r2SCAN gives a (10-11)-oriented Sc2Re3Os surface [P63/mmc, hexagonal] a workfunction of 3.61 eV.

r2SCAN+rVV10 predicts that a (0001)-oriented Ba2As surface [P-3m1, trigonal] has a workfunction of 2.83 eV.

r2SCAN predicts that a (210)-oriented Fe9Ga surface [P4/m, tetragonal] has a workfunction of 4.53 eV.

r2SCAN predicts that a (118)-oriented TaNi7P2 surface [I4/mmm, tetragonal] (no spin) has a workfunction of 4.97 eV.

r2SCAN gives a (203)-oriented Mn10Zn2C5 surface [C2/m, monoclinic] a workfunction of 4.28 eV.

r2SCAN predicts that a (010)-oriented LaSn surface [Cmcm, orthorhombic] has a workfunction of 2.36 eV.

r2SCAN gives the (10-13) surface of MgPt2Si [P63/mmc] a workfunction of 4.52 eV.

r2SCAN gives a (211)-oriented CsCl-type AuZn surface a workfunction of 4.72 eV.